Simulation summary

When IrSiTe(100) (P21/c) (5.8 Å slab) is calculated with revTPSS (remark: doubtful: it includes the strain energy of another functional's geometry), the E_surf is 0.92 J/m2.